{"formula": "SiI3OCH(CH3)2* → CH3CH(CH3)O* + SiI3* on Si-terminated C54-TiSi2(111)", "xc": "optB88-vdW//rev-vdW-DF2", "remark": "not checked against measurements", "ΔE_rxn (species adsorbed separately) [eV]": -0.67}
{"formula": "gaseous nPrOH", "case": "name: 1-propanol", "xc": "binary-encounter-Bethe (BEB) theory on Hartree-Fock orbitals with an ωB97M-V threshold", "maximum total electron-impact ionization cross section [Å²]": 9.84}
{"formula": "amorphous In-Ga-Zn oxide (In:Ga:Zn = 5:1:3)", "case": "40 In atoms, defect-free, quenched sample 2", "xc": "r²SCAN", "remark": "not checked against measurements; a learned potential made the glass", "standard deviation of per-atom In 1s binding-energy shifts in the initial-state approximation [eV]": 0.24, "lowest initial-state In 1s BE shift relative to the site average [eV]": -0.42, "maximum initial-state In 1s binding-energy shift relative to the mean over these atoms [eV]": 0.54}
{"formula": "Si(100)-(2×1)-H phase with all dimers doubly occupied as H–Si–Si–H", "case": "band of the symmetric Si-Cl stretch of Cl bonded to Si (mixed with the motion of the slab's own bonds; Si-Si stretch of Si bonded to three Cl and Si; one mode per cell) at the reacting site after the step Si-H* + SiCl4 → Si-SiCl3* + HCl, supercell cross-section 1.2 nm²", "xc": "GGA-PBEsol", "remark": "the product may have lower forms; less sure, as it couples to atoms that were held", "wave number (harmonic) [1/cm]": 380}
{"formula": "2H-WSe2", "sg": "P63/mmc, #194", "case": "Br_Se", "xc": "HSE", "distance between Br and its nearest neighbor W in the 0 charge state [Å]": 2.60, "displacement of Br from the lattice site in charge state 0 [Å]": 0.12}
{"formula": "rutile-type TiO2–ZrO2 superlattice with (110) interfaces", "case": "2/1 cation-plane stacking, stress-free, P-1 symmetry, parent rutile axes (a ≤ b)", "xc": "GGA-PBEsol", "remark": "the same calculation in PBEsol on the r2SCAN+rVV10 structure missed its lab check; the rutile cell can't hold a distortion that may lower it", "clamped-ion permittivity ε∞,a": 5.86, "high-frequency dielectric constant along b": 5.80, "high-frequency dielectric constant along c": 6.95}
{"formula": "a free-standing (0001) film of 8 cation layers cut from layered hexagonal (P63/mmc) ZnO", "case": "indexed on a 3.4 × 3.4 × 4.4 Å cell, bare", "xc": "one-shot HSE06 on r2SCAN+rVV10 orbitals and geometries", "remark": "not checked against measurements", "surface energy per unit area (mean of both faces) [J m-2]": 0.37, "energy relative to bulk wurtzite (P63mc) [meV per cation]": 189.2, "energy of the crystal that it was cut from relative to the bulk wurtzite (P63mc) phase [meV per cation]": 130.2}
{"formula": "H2O/θ-TaN(0001), bare Ta termination", "case": "coverage 1.12 per nm², reacted: split into O (on Ta) and 2 × H (on Ta), 2 O-H bonds opened", "xc": "rev-vdW-DF2", "remark": "the same calculation in r2SCAN+rVV10 missed its lab check; the surface is metastable, as it has a lower form; other products may be lower", "energy change on reactive adsorption of the gas-phase molecule (negative if exothermic) [eV]": -5.37}
{"formula": "baddeleyite (ZrO2)", "case": "H_i-Al_Zr associate, charge -2, C1 symmetry, local vibrational mode: the 3rd highest of 3", "xc": "r²SCAN", "fraction of the mode's kinetic energy localized on the defect's H atom": 0.79, "modal KE fraction (O neighbour, 2.33 Å from defect H)": 0.09, "modal KE fraction (O neighbour, 1.88 Å from defect Al)": 0.03}
{"formula": "bond scission in CH3NCH* giving CH3N* and CH* on the Si-terminated (111) facet of CoSi2 bearing 13.5 Si adatoms per nm²", "case": "cell cross-section 1.12 nm^2", "xc": "harmonic transition-state theory on optB88-vdW//rev-vdW-DF2", "remark": "the same calculation in rev-vdW-DF2 missed its lab check on clean surfaces' barriers; the surface itself rearranges", "log10 k_fwd (s⁻¹) at 200 °C": 0.6, "log10 k_fwd (s⁻¹) at 300 °C": 2.7, "log10 k_fwd (s⁻¹) at 400 °C": 4.3, "300 °C reverse rate constant per site at unit coverages, log10(k/s⁻¹)": -4.7}
{"formula": "C", "sg": "Fd-3m, #227", "case": "Ag_C, most favourable atomic arrangement for each defect charge", "xc": "HSE", "remark": "the spin is unsure; it may have changed its form", "ΔE_form (+1% strain, uniaxial stress ∥ [110], q = -1, EF at VBM, most stable orientation) [meV]": -543}
{"formula": "B2 NiAl", "case": "Ti_Al", "xc": "GGA-PBEsol", "remark": "not checked against measurements", "ΔEf at a hydrostatic volume change ΔV/V0 = -1.5% [meV]": 50, "ΔEf at a hydrostatic volume change ΔV/V0 = +1.5% [meV]": -47, "formation energy shift under -2% in-plane biaxial strain on (001) [meV]": 54, "formation energy shift under +2% in-plane biaxial strain on (001) [meV]": -31, "ΔEf at -1% strain under uniaxial stress along [100] [meV]": 8, "ΔEf at +1% strain under uniaxial stress along [100] [meV]": -6}
{"formula": "N vacancy at the 180° domain wall on (21-30) in wurtzite AlN", "case": "defect of charge +1, one per 83 Å² of domain wall, +4% biaxial strain at right angles to the polar axis, IDB* advancing by moving its pre-existing kinks (one every 2½ cells)", "xc": "HSE06 on r2SCAN+rVV10 geometries", "remark": "not checked against measurements", "energy barrier for moving the defect-free domain wall over the same wall area [eV]": 0.654}
{"formula": "the gas-phase ion-pair formation e⁻ + TiF2Cl2 → TiFCl2⁺ + F⁻ + e⁻", "xc": "CCSD(T)//ωB97X-D3(BJ)", "remark": "not checked against measurements; some of this molecule's thresholds have a large triples correction", "thermodynamic threshold energy at 0 K [eV]": 11.32}
{"formula": "V", "sg": "Im-3m", "case": "slip by 1/2[1-11] on (110), under 2% compressive biaxial strain in the plane", "xc": "RPBE on r2SCAN geometries", "remark": "not checked against measurements", "unstable stacking-fault energy, relaxed only along the normal [mJ/m²]": 651}
{"formula": "hydroxylated α-Al2O3(0001) surface with 15.3 bridging OH groups per nm²", "case": "Br atom (bonded to Ti; accepting an H bond from O; one of 4 alike) of intact adsorbed TiBr4, coverage = 0.73/nm2", "xc": "PBEsol ΔSCF on r2SCAN+rVV10 geometries", "remark": "its lab check passed, but had no case like this", "binding energy Eb of the bromine 3d5/2 level with respect to the vacuum level of the surface without adsorbates (calibrated to one measured line) [eV]": 72.42}
{"formula": "gas-phase reaction NbI5 → NbI4 + I", "xc": "RPBE//PBE0-D3(BJ)", "remark": "not checked against measurements", "enthalpy change for the reaction at 298 K [kJ mol⁻¹]": 120.4}
{"formula": "BH adsorbed on Ir(111)", "case": "cell cross-section 1.03 nm^2", "xc": "r2SCAN+rVV10//rev-vdW-DF2", "mean formation energy per adsorbate at 15.5 per nm², against BH3(g) and H2(g) [eV]": -2.21, "mean formation energy per adsorbate at 17.4 per nm², against BH3(g) and H2(g) [eV]": -1.96, "mean formation energy per adsorbate at 21.3 per nm², against BH3(g) and H2(g) [eV]": -1.60, "mean formation energy per adsorbate at 23.3 per nm², against BH3(g) and H2(g) [eV]": -1.43}
{"formula": "formation of the RuBr3⁺/O⁻ ion pair in electron collisions with free RuOBr3 molecules", "xc": "r2SCAN-D4//ωB97X-D3(BJ)", "remark": "not checked against measurements; a ground state's spin is unsure", "thermodynamic threshold energy at 0 K [eV]": 11.95}
{"formula": "gas-phase dissociative electron attachment e⁻ + Si(OMe)3(OiPr) → Si(OMe)2(OiPr)⁻ + OCH3", "xc": "PBE0-D3(BJ)//ωB97X-D3(BJ)", "remark": "not checked against measurements", "thermodynamic threshold energy at 0 K [eV]": 3.69}
{"formula": "gaseous SbO(OH)2", "case": "name: dihydroxooxoantimony", "xc": "binary-encounter-Bethe (BEB) theory on Hartree-Fock orbitals with an ωB97M-V threshold", "remark": "not checked against measurements", "total cross section for ionization by electron impact at 12 eV [Å²]": 0.172, "total cross section for ionization by electron impact at 15 eV [Å²]": 0.664, "total cross section for ionization by electron impact at 20 eV [Å²]": 2.20, "total cross section for ionization by electron impact at 30 eV [Å²]": 4.81, "total cross section for ionization by electron impact at 50 eV [Å²]": 7.23, "total cross section for ionization by electron impact at 70 eV [Å²]": 8.01}
{"formula": "aluminum arsenide (AlAs)", "sg": "F-43m, #216", "case": "under uniaxial tension along [111], all other stress components relaxed", "xc": "RPBE", "remark": "the same calculation in r2SCAN missed its lab check", "ideal tensile strength σ_ideal at the first Cauchy stress maximum [GPa]": 12.1}
{"formula": "one Pt atom on free-standing monolayer h-BN with a single B vacancy, at 2% biaxial tension", "xc": "rev-vdW-DF2 on r2SCAN+rVV10 geometries", "remark": "not checked against measurements; leaving the opening costs more", "Eb for penetration through the sheet, from the landing site [eV]": 1.09}
{"formula": "Heusler MgNi2Sn", "xc": "r²SCAN", "remark": "not checked against measurements", "Mg s-state weight in the summed PDOS at EF [%]": 2, "Mg p-state weight in the summed PDOS at EF [%]": 1, "Ni s-state weight in the summed PDOS at EF [%]": 5, "Ni p-state weight in the summed PDOS at EF [%]": 5, "percentage Ni d character of the projected density of states at the Fermi level [%]": 61, "Sn s-state weight in the summed PDOS at EF [%]": 3}
{"formula": "gaseous AlCl2(OSiMe3)", "case": "name: dichloro(trimethylsiloxo)aluminium", "xc": "ωB97X-D3(BJ)", "net atomic charge of aluminum in the Hirshfeld scheme [e]": 0.62, "Hirshfeld partial charge on each chlorine atom [e]": -0.19, "Hirshfeld charge on the trimethylsiloxo ligand [e]": -0.23}
{"formula": "gaseous Fe(dmap)2", "case": "dmap: 1-dimethylamino-2-propoxo", "xc": "ωB97M(2)//PBE0-D3(BJ)", "remark": "a ground state's spin is unsure", "triplet energy relative to the quintet [kJ mol⁻¹]": -18.0, "energy of the broken-symmetry singlet relative to the quintet [kJ/mol]": 26.9}
{"formula": "Mo", "sg": "Im-3m, #229", "case": "cleavage along a (110) plane decorated with H interstitials, H coverage 3.56 atoms nm⁻² or 1 per 4 primitive 1×1 cells, no net cell charge, cleavage through a 2.23 Å interlayer gap", "xc": "r²SCAN", "unrelaxed E_sep (opening δ = 2.2 Å) [J m-2]": 5.021, "unrelaxed W_sep at large separation [J m-2]": 5.596}
{"formula": "hydroxylated monoclinic HfO2(-111), with 2.3 terminal OH and 2.3 bridging OH per nm²", "case": "reaction O-Hf(MeCp)2(OMe)* + H2O → O-Hf(MeCp)2(OH)* + MeOH (co-reactant's ligand exchange; following O-H* + Hf(MeCp)2Me(OMe) → O-Hf(MeCp)2(OMe)* + CH4; the grafted Hf is bonded to one O of the surface), 1.31 nm² cell", "xc": "r2SCAN+rVV10", "r(Hf-O), bond formed, in the product geometry [Å]": 2.10}
{"formula": "a free-standing (100) film of 6 cation layers cut from polar orthorhombic (Pca21) Hf0.5Zr0.5O2", "case": "polar axis c, Hf and Zr in alternate planes, with 1 NH3 taken up on each face per 26 Å² cell", "xc": "r2SCAN+rVV10", "remark": "not checked against measurements", "σ_surf along the 5.04 Å cell vector (tension-positive convention) [N/m]": -1.34, "surface stress τ transverse to the 5.04 Å unit-cell edge (τ > 0 tensile) [N/m]": -1.13, "magnitude of the surface shear stress along the 5.04 Å cell edge [N/m]": 1.74}
{"formula": "dissociation of adsorbed NH into adsorbed H and N on the Hf/N-terminated HfN(100) surface", "xc": "optB88-vdW//rev-vdW-DF2", "remark": "not checked against measurements; the program warned about an electronic state", "ΔE_rxn (species adsorbed separately) [eV]": 0.86}
{"formula": "amorphous SiO2 with 4.1 OH per nm²", "case": "Si atom (in H8NSi3; bonded to 3 H and N; one of 2 alike) of the adsorbed product of the step O-H* + SiH3(NSi2H6) → O-SiH2(NSi2H6)* + H2, coverage 0.69 per nm²", "xc": "r2SCAN+rVV10", "remark": "one small patch, and a learned potential made the glass; the surface is metastable, as it has a lower form; the product may have lower forms", "silicon–hydrogen bond length [Å]": 1.48, "silicon–nitrogen bond length [Å]": 1.75, "z coordinate relative to the highest non-hydrogen atom of the slab without adsorbate [Å]": -0.7}
{"formula": "Ge:Al (Fd-3m, 3.12 at.% substitutional, N_Al = 1.4×10²¹ cm⁻³)", "case": "neutral dopants in a periodic supercell, undoped r2SCAN lattice parameters, without SOC, CBM taken at L", "xc": "HSE06 on r2SCAN geometries", "remark": "not checked against measurements", "band velocity at the Fermi surface normalized to the undoped band's (corrected for the dopant array's band folding)": 0.99, "spectral weight of the unfolded band at the Fermi surface [%]": 93, "Al character of the band at the Fermi surface [%]": 3.1, "contribution of the replaced host atom to the band at the Fermi surface before doping [%]": 3.1}